DFT results

According to r2SCAN on HSE06 geometries, substitutional gallium neighboring substitutional sulfur (Ga_{Si}–S_{Si}) in Si (silicon) (charge 0, spin 1/2, about C3v symmetry, nucleus: Si with 4 Si at 2.36 Å, 5.88 Å from the atom with the most spin, mean of 3 alike) (remark: probably depends on the cell's size; the isotropic part lacks core polarization) has a ²⁹Si isotropic hyperfine coupling constant of -16.3 MHz and an anisotropic HF interaction constant b for ²⁹Si (defined by A∥ = a + 2b) of -0.29 MHz.

At the DD-PBE0 on HSE06 geometries level, Be on C's site in 4H-SiC (space group P63mc) (4H polytype, charge +1, spin 3/2, on the quasi-cubic site of C, about C3v symmetry, nucleus: Si with 3 C at 1.85 Å and 1 Be at 2.11 Å, 2.11 Å from the atom with the most spin) (remark: this charge is never the stable one; the isotropic part lacks core polarization) shows a ²⁹Si isotropic hyperfine coupling constant of -20.1 MHz and an anisotropic HF interaction constant b for ²⁹Si (defined by A∥ = a + 2b) of -13.0 MHz.